Computed values

According to DD-r2SCAN, the (Nb_Hf–Lu_Hf) defect complex in monoclinic hafnium(IV) oxide in #14 (ground-state structure at each charge state q) (remark: its two charges lie on unlike sites or axes; not checked against measurements) has an acceptor ionization energy (0/-1) of 4.42 eV, a pressure coefficient of the (0/-1) transition level relative to the valence band maximum of 21 meV/GPa and a ∂(E_CBM − ε(0/-1))/∂P of -14 meV/GPa. According to DFT (r2SCAN), C on N's site next to a vacancy of Al in wurtzite AlN in P63mc (net spin 1 μB at charge +3 and 0 μB at charge +2) (remark: it has rearranged away from the named sites; the same atoms are lower as another defect; an unsure charge correction; this method missed its lab check) has a (+3/+2) charge transition level above the VBM of 0.44 eV and a (+3/+2) charge transition level below the CBM of 4.46 eV. According to HISS, In on Al's site in α-Al2O3 in R-3c (net spin 1 μB at charge -1 and 0 μB at charge -2) (remark: one charge is never the lowest (negative U); this method missed its lab check) has a (-1/-2) charge transition level above the VBM of 8.21 eV and a (-1/-2) charge transition level below the CBM of 1.23 eV. At the DFT (r2SCAN) level, the (Mg_Si–Mg_Si) defect complex in 4H-carborundum (Si h site and Si k site, spin polarization 5 μB at q=+1, 4 μB at q=0, metastable atomic arrangement at q=0) (remark: the spin is unsure; one charge would lose its carrier to a band; this method missed its lab check) shows a (+1/0) charge transition level above the VBM of 0.00 eV and a donor ionization energy (+1/0) of 2.61 eV. At the HISS level, the (H_i–Ta_Hf) defect complex in hafnium zirconate in #7 (total magnetic moment 1 μB for q = +1 and 0 μB for q = 0, metastable configuration at q = +1) (remark: one charge is never the lowest (negative U); this method missed its lab check) shows a (+1/0) charge transition level above the VBM of 3.79 eV and a donor ionization energy (+1/0) of 2.71 eV. According to hybrid DFT (HSE06), Co on Si's site in Si2N2O in Cmc21 (net spin 6 μB at charge +1 and 5 μB at charge 0) has a (+1/0) charge transition level above the VBM of 0.14 eV and a donor ionization energy (+1/0) of 6.45 eV. At the hybrid DFT (HSE06) level, interstitial Pt in alpha-Ga2O3 in R-3c (remark: a lower state may be missing; spin-orbit coupling matters here, and is left out; less sure for a partly filled d or f shell; the host's gap may be too narrow; this method missed its lab check) shows a (+2/0) charge transition level above the VBM of 3.40 eV and a (+2/0) charge transition level below the CBM of 1.24 eV. According to hybrid DFT (HSE06), the Ca_Sn defect in rutile tin(IV) oxide (M_tot = 1 μ_B at q = -1, M_tot = 0 μ_B at q = -2) has a (-1/-2) charge transition level above the VBM of 1.16 eV and a (-1/-2) charge transition level below the CBM of 1.70 eV. According to hybrid DFT (HSE06), the Ni_i defect in rhombohedral diantimony tritelluride (remark: an unsure finite-size correction; a lower state may be missing; spin-orbit coupling matters here, and is left out; less sure for a partly filled d or f shell; this method missed its lab check) has a (+1/0) charge transition level above the VBM of 0.39 eV and a donor ionization energy (+1/0) of 0.09 eV. According to hybrid DFT (HSE06), F on O's site in wurtzite BeO in P63mc (net spin 0 μB at charge +1 and 1 μB at charge 0) (remark: one charge is never the lowest (negative U)) has a (+1/0) charge transition level above the VBM of 8.21 eV and a donor ionization energy (+1/0) of 1.35 eV. According to hybrid DFT (HSE06), the (Pt_Si–Bi_Si) defect complex in c-elemental silicon (total magnetic moment 1 μB for q = 0 and 0 μB for q = -1, metastable configuration at q = -1) (remark: the spin is unsure) has an acceptor ionization energy (0/-1) of 0.87 eV and a (0/-1) charge transition level below the CBM of 0.27 eV. At the hybrid DFT (HSE06) level, the (As_N–As_N) defect complex in wurtzite gallium mononitride (M_tot = 1 μ_B at q = +1, M_tot = 0 μ_B at q = 0) shows a (+1/0) charge transition level above the VBM of 1.25 eV and a donor ionization energy (+1/0) of 1.96 eV. According to r2SCAN with HSE06 band edges, the Pd_B defect in zinc blende boron monophosphide in #216 (remark: less sure for a partly filled d or f shell) has a (+1/0) charge transition level above the VBM of 0.85 eV, a donor ionization energy (+1/0) of 1.11 eV, an acceptor ionization energy (0/-1) of 1.55 eV and a (0/-1) charge transition level below the CBM of 0.41 eV. At the G0W0 from r2SCAN + r2SCAN relaxation energies level, interstitial Pd in luzonite Ga3AlAs4 in P-43m (an ordered alloy) (remark: a lower state may be missing; less sure for a partly filled d or f shell; a charge may not be stable; not converged with the cell's size; not checked against measurements) shows a (+1/0) charge transition level above the VBM of 0.10 eV.